With HSE06, we obtain for PbCd2SSe2 in Cm an energy of formation of -0.6 eV/atom.
With LAK, we obtain for rhombohedral Pb4N2HBr in R-3m (remark: doubtful: it includes the strain energy of another functional's geometry) an energy of formation of 0.2 eV/atom.
Calculations on rhombohedral As2SeTe2 in R-3m with optB88-vdW yield an energy of formation of -0.1 eV/atom.
Calculations on triclinic C20H16Cl4Cu4As4 in P-1 with HSE06+D3(BJ) yield an energy of formation of 0.0 eV/atom.
Calculations on orthorhombic Ni2AgCu6Sn3 in Imm2 with WC (remark: doubtful: it includes the strain energy of another functional's geometry) yield an energy of formation of 0.0 eV/atom.
Calculations on tetragonal Ag2MgSiO4 in I-4 with PBEsol yield an energy of formation of -1.8 eV/atom.
Calculations on post-perovskite MgGeO3 with PBEsol yield an energy of formation of -2.1 eV/atom. Experiment gives MgGeO3 (phase not stated) a formation enthalpy of -1208.3 kJ/mol (298 K).
With SCAN, we obtain for orthorhombic MnFe2Ni5 in Cmmm (remark: doubtful: it includes the strain energy of another functional's geometry) an energy of formation of -0.1 eV/atom.
With N12, we obtain for rhombohedral Mn2MoN in R3m an energy of formation of -0.1 eV/atom.
Calculations on tetragonal TlAlPo2 in I4/mcm with HSE06 yield an energy of formation of -0.4 eV/atom.
With rVV10, we obtain for triclinic C12H16Cl2CuN4O2 in P-1 an energy of formation of -0.2 eV/atom.
With HSE06+D3(BJ), we obtain for hexagonal Ta2WZrSe8 in P-6m2 (remark: doubtful: it includes the strain energy of another functional's geometry) an energy of formation of -0.9 eV/atom.
Calculations on Cd4HgO5 in C2/m with AM05 (remark: doubtful: it includes the strain energy of another functional's geometry) yield an energy of formation of -1.1 eV/atom.
Calculations on trigonal ZrSn2S6 in P-3m1 with LDA (remark: doubtful: it includes the strain energy of another functional's geometry) yield an energy of formation of -0.9 eV/atom.
With PBEsol, we obtain for orthorhombic Rb4ZrTiBi4 in I222 an energy of formation of -0.3 eV/atom.
With PET-OMat-S (machine-learned potential), we obtain for tetragonal NiPt6In in P4/mmm an energy of formation of -0.2 eV/atom.
With PBEsol+SOC, we obtain for rhombohedral MgHg3Se4 in R3m (remark: doubtful: it includes the strain energy of another functional's geometry) an energy of formation of -0.5 eV/atom.
With r²SCAN, we obtain for trigonal SnTaSTe3 in P3m1 (remark: doubtful: it includes the strain energy of another functional's geometry) an energy of formation of -0.3 eV/atom.
Calculations on MnCo2Tl3 in P4/mmm with SevenNet-0 (machine-learned potential) yield an energy of formation of 0.6 eV/atom.
Calculations on Y3NbO7 in Pnma with PBEsol yield an energy of formation of -3.4 eV/atom.
Calculations on FeGaO4 in P21/c with r²SCAN (remark: not the ground state) yield an energy of formation of -1.5 eV/atom.
Calculations on tetragonal Ru5Pt4Mn in P4/mmm with HSE06 (remark: not the ground state; doubtful) yield an energy of formation of 0.3 eV/atom.
Calculations on monoclinic MoTiTe4 in P2/m with rev-vdW-DF2 yield an energy of formation of -0.4 eV/atom.
With RPA@r2SCAN, we obtain for trigonal Rh2Ga2Sn in P-3m1 (remark: doubtful: it includes the strain energy of another functional's geometry) an energy of formation of -0.5 eV/atom.
With PBEsol, we obtain for trigonal NaCaSbCl6 in P312 an energy of formation of -1.6 eV/atom.
Calculations on NaBSe2 in I-42d with PET-OMat-S (machine-learned potential) yield an energy of formation of -0.5 eV/atom.
Calculations on triclinic C4H6Cl10Si4 in P-1 with PET-OMat-S+D3(BJ) (machine-learned potential) yield an energy of formation of -0.9 eV/atom.
With SevenNet-l3i5+D3(BJ) (machine-learned potential), we obtain for monoclinic NaCuH2S2 in Pm an energy of formation of -0.5 eV/atom.
Calculations on orthorhombic CsRb3Pt2Sb4 in Amm2 with SCAN (remark: doubtful: it includes the strain energy of another functional's geometry) yield an energy of formation of -0.6 eV/atom.
Calculations on CTl4Cl6O in R3m with rev-vdW-DF2 yield an energy of formation of -0.8 eV/atom.
With r²SCAN, we obtain for tetragonal VAu5As in P4/mmm (remark: not the ground state) an energy of formation of 0.1 eV/atom.
Calculations on tetragonal La2Zn5Al3 in P-4m2 with r²SCAN yield an energy of formation of -0.4 eV/atom.